Computed values

Crystal	Space group	Method	Remark	Most imaginary phonon frequency [cm-1]
BaMnSb2	I4/mmm	r2SCAN+rVV10	has imaginary modes	-132